Calculated properties

crystal	space group	method	result
Tl2TeOF4	Cmcm	r²SCAN+rVV10	principal component of the electric field gradient at the tellurium site -77.5 ×10²¹ V/m²; Te quadrupolar asymmetry parameter ηQ 0.00; principal component of the electric field gradient at the oxygen site 13.3 ×10²¹ V/m²; O quadrupolar asymmetry parameter ηQ 0.01; magnitude of CQ(O) 8.25 MHz; maximum oxygen nuclear quadrupole resonance (NQR) frequency 2.48 MHz
RuPt2Al4	R-3m, No. 166	DFT (r2SCAN)	occupation n_4d per Ru atom 7.7; centroid of the occupied Ru 4d PDOS (EF = 0) -2.27 eV; occupation n_5d per Pt atom 9.0; centroid of the occupied Pt 5d PDOS (EF = 0) -4.31 eV; occupation n_3p per Al atom 2.1; centroid of the occupied Al 3p PDOS (EF = 0) -4.08 eV
Tl2Mn3O8	C2/m, No. 12	r²SCAN+U	density of states at the Fermi level 0.096 per eV per atom
Sc4RhPdGa2	R-3m	DFT (r2SCAN)	intensity reflection coefficient at 450 nm 36 %; intensity reflection coefficient at 550 nm 32 %; intensity reflection coefficient at 633 nm 34 %; intensity reflection coefficient at 650 nm 37 %
Hf4CrZn3	P4/mmm, No. 123	DFT (r2SCAN)	ε″ (interband, 3 eV) 18; ε″ (interband, 5 eV) 8.2
Sc2ZrSnB	P4/mmm, No. 123	DFT (r2SCAN)	⟨ε2^inter⟩ (800–2500 nm) 8.8
LiTl2Pu3O12	C2/m, No. 12	r²SCAN+U	formation energy per atom -2.0 eV atom⁻¹
Ag2PdAuCl8	P-1	r²SCAN+rVV10	absolute local spin moment on Ag including SOC 0.16 μ_B; net spin moment μS from a spin-orbit calculation 0.96 μB per formula unit